First-principles data

Calculations on a film, in (110) orientation, of cerium carbide (CeC2) (around 10 angstroms thick, outermost cerium swapped out for calcium) with vdW-DF2 yield a DOS near EF (about ±0.2 eV) of 1.027 states/eV per atom, a spin polarization P close to the Fermi level of 49.51 % and a highest spin magnetic moment among all atomic sites of 0.446 μB.
Calculations on the (110) surface of Ru-Rh-Ni-Al compound RuRh2NiAl4 (P4mm, tetragonal) (film 6.3 angstroms in thickness) with PBEsol yield a DOS near EF (about ±0.2 eV) of 0.474 states/eV per atom.
With HSE06, we obtain for the (001) surface of zirconium titanium nitride (Zr2Ti2N3) (C2/m, monoclinic) (film 10.2 angstroms in thickness) a DOS near EF (about ±0.2 eV) of 0.298 states/eV per atom.
Calculations on the (100) surface of Rh-Co compound RhCo (I41/amd, tetragonal) (film 7.2 angstroms in thickness) with LDA yield a DOS near EF (about ±0.2 eV) of 1.825 states/eV per atom, a spin polarization P close to the Fermi level of -15.39 % and a highest spin magnetic moment among all atomic sites of 1.713 μB.